Simulation summary

La2ZnPtO6 (R-3) by r²SCAN → reciprocal of the direction-averaged inverse hole effective mass 1.929 m_e
Cd4SeTeS2 (Amm2) by r²SCAN → reciprocal of the direction-averaged inverse hole effective mass 0.286 m_e, Voigt–Reuss–Hill shear modulus 15.51 GPa, E_VRH 42.37 GPa, mixing energy relative to Cd4SeTe3 and Cd4SeS3 in the Amm2 structure 21.67 meV per atom, Poisson's ratio from the Hill-averaged bulk and shear moduli 0.366, longitudinal wave velocity of the polycrystalline aggregate 3.742 km/s
Rh4P4SeS3 (R3) by BEEF-vdW → reciprocal of the direction-averaged inverse hole effective mass 0.454 m_e, median energy of optical transitions 3.022 eV, mixing energy relative to RhPSe and RhPS in the P213 structure 11.03 meV per atom
MnS6F2 (C2/m) by rVV10 (remark: not the ground state; doubtful) → reciprocal of the direction-averaged inverse hole effective mass 3.221 m_e
Mg2SnSiAs4 (I-4) by GGA-PBEsol → reciprocal of the direction-averaged inverse hole effective mass 0.236 m_e, Voigt–Reuss–Hill shear modulus 24.10 GPa, E_VRH 63.30 GPa, maximum zone-centre phonon frequency ω_max of the modelled cell 377.3 cm-1, mixing energy relative to MgSiAs2 and MgSnAs2 in the I-42d structure 2.436 meV per atom, Poisson's ratio from the Hill-averaged bulk and shear moduli 0.313
neptunyl difluoride (NpO2F2) (R-3m) by HSE06+D3(BJ) (remark: doubtful) → reciprocal of the direction-averaged inverse hole effective mass 7.365 m_e
LiAuP2 (C2/m) by r²SCAN+SOC → reciprocal of the direction-averaged inverse hole effective mass 0.300 m_e
AuGaBrI3 (P1) by DFT-LDA (remark: doubtful) → reciprocal of the direction-averaged inverse hole effective mass 0.765 m_e
Bi4TeSe3S2 (Cm) by r²SCAN+D3(BJ) → reciprocal of the direction-averaged inverse hole effective mass 0.256 m_e, mixing energy relative to Bi2Te2S and Bi2Se2S in the C2/m structure 3.034 meV per atom
Ge4Bi3SbS4Te6 (Cm) by rev-vdW-DF2 → reciprocal of the direction-averaged inverse hole effective mass 0.383 m_e, mixing energy relative to Ge2Bi2S2Te3 and Ge2Sb2S2Te3 in the R3m structure -2.085 meV per atom
RhClI2 (C2/m) by MS0 → reciprocal of the direction-averaged inverse hole effective mass 1.490 m_e
CsRbV2N4 (F-43m) by rMS-RPBEl (remark: doubtful) → reciprocal of the direction-averaged inverse hole effective mass 0.290 m_e
TiRhCuSn (F-43m) by HISS+SOC (remark: doubtful: the gap is so narrow that the bands may be inverted) → reciprocal of the direction-averaged inverse hole effective mass 0.530 m_e
Tl2CSe3 (C2/c) by r²SCAN (remark: doubtful) → reciprocal of the direction-averaged inverse hole effective mass 1.550 m_e
CsZnI3 (C2/m) by GGA-PBEsol → reciprocal of the direction-averaged inverse hole effective mass 0.754 m_e, Voigt–Reuss–Hill shear modulus 3.82 GPa, E_VRH 9.93 GPa, Poisson's ratio from the Hill-averaged bulk and shear moduli 0.301, longitudinal wave velocity of the polycrystalline aggregate 1.720 km/s
TiSn3O8 (Immm) by r²SCAN → reciprocal of the direction-averaged inverse hole effective mass 1.552 m_e, mixing energy relative to SnO2 and TiO2 in the P42/mnm structure 23.81 meV per atom